Computed values

- AlLiSi in F-43m: r²SCAN Al–Si nearest-neighbor distance 2.56 Å, Li–Si nearest-neighbor distance 2.56 Å
- As2BaO8Sn in C2/m: HSE calculated direct gap Eg^dir 4.94 eV, calculated band-gap energy (incl. SOC) 4.84 eV, calculated Eg^dir (with SOC) 4.94 eV
- F5GeSe2 in C2/m: r2SCAN+rVV10 per-atom electron population of the occupied Ge(4s) states 0.5, occupied Ge 4s band centre relative to EF -9.63 eV, per-atom electron population of the occupied Ge(4p) states 0.7, occupied Ge 4p band centre relative to EF -6.78 eV, per-atom electron population of the occupied Se(4p) states 3.4, occupied Se 4p band centre relative to EF -3.48 eV
- Br6KMoNa in P-31c: r2SCAN+U+rVV10 shifted to the HSE06 gap no(589 nm) 2.09, n (E ∥ c, λ = 589 nm) 2.02